Calculated properties

| Crystal | Symmetry | Case | Method | Remark | Surface energy [J/m2] |
|---|---|---|---|---|---|
| TaMoN2 | P-6m2 | (11-20) surface, 7.2 Å film | DFT (PBEsol) | - | 2.9 |
| AuBi intermetallic | Fm-3m | (110) facet, 6.2 Å film | HSE06 hybrid DFT | doubtful: it includes the strain energy of another functional's geometry | 0.4 |
| RhAg8 | I4/mmm | (001) surface, 4.1 Å film | r2SCAN meta-GGA | - | 1.2 |
| chromium manganese carbide (CrMn2C) | Cmcm | (110) facet, 5.1 Å film | MACE-MPA-0 (machine-learned potential) | - | 3.1 |
| lacunar spinel V4GaSe8 | F-43m | (001) surface, 5.0 Å film | MACE-MPA-0 (machine-learned potential) | - | 0.2 |
| B4PAs2Sb(11-20) | R3m | 3.4 Å film | PET-MAD-S 1.6 (machine-learned potential) | - | 1.1 |
| zirconium rhodium copper silicide (ZrRhCuSi2) | I-4m2 | (100) facet, 5.6 Å film | HISS | doubtful: it includes the strain energy of another functional's geometry | 2.4 |
| rubidium scandium mercury bromide (RbScHgBr6) | P312 | (11-20) facet, 14.1 Å film | r2SCAN meta-GGA | - | 0.1 |
| Ni2Sn intermetallic | P63/mmc | (10-10) facet, 11.0 Å film | HISS | doubtful: it includes the strain energy of another functional's geometry | 2.0 |
| Pb2SnSSe2(11-20) | P-3m1 | 4.2 Å film | HISS | doubtful: it includes the strain energy of another functional's geometry | 0.1 |
| CdHg2Se2Te(100) | Cmc21 | 13.2 Å film | r2SCAN meta-GGA | - | 0.1 |
| Ba2SrSn2Sb4 | C2/m | (010) surface, 8.0 Å film | r2SCAN meta-GGA | - | 0.4 |
| RhCu4Zn5 intermetallic | P4/mmm | (101) facet, 5.8 Å film | r2SCAN+SOC | doubtful: it includes the strain energy of another functional's geometry | 1.7 |
| TiNbMo intermetallic | P3m1 | (11-20) facet, 6.7 Å film | r2SCAN+D3(BJ)-ATM+SOC | doubtful: it includes the strain energy of another functional's geometry | 2.7 |
| NiAs-type NbS | P63/mmc | (10-10) surface, 11.3 Å film | PET-OMat-S (machine-learned potential) | - | 0.8 |
| Au8Ag3 intermetallic | C2/m | (100) facet, 4.4 Å film | HSE06 hybrid DFT | doubtful: it includes the strain energy of another functional's geometry | 1.0 |